First-principles data

Formula  Space group  System  Theory  Remark  Result
Ti3SeS2  Cm  -0.8% uniaxial strain along [100]  CHGNet 0.3.0 (machine-learned potential)  -  E_strain 0.244 meV/atom; uniaxial stress (+ tensile, − compressive) -0.633 GPa
VSnS2Se2  -  two-dimensional structure  PBE  -  near-Fermi-level density of states (DOS, window half-width ≈ 0.2 eV) 0.506 states/eV per atom; spin polarization around the Fermi energy 60.92 %; highest spin magnetic moment among all atomic sites 0.919 μB
monoclinic GeSSe  Cc  -  PW91  doubtful  average electron effective mass 1.03 m₀
tetragonal ordered W0.5Mo0.5S3  P4mm  -  PBEsol  -  atomic volume 28.9 Å³/atom
Cu2CdSnO4  P312  -  PBEsol  -  atomic volume 13.8 Å³/atom
HfZrO4  Pc  -1% biaxial strain in the (001) plane  HSE06  -  calculated Eg^dir 5.914 eV
ScNbO4  Pmc21  -  MACE-MPA-0 (machine-learned potential)  -  lowest ω_opt(Γ) (< 0 if imaginary) 104.9 cm-1
L10 CoNi  P4/mmm  -  BLYP  -  calculated VBM–CBM gap 0.00 eV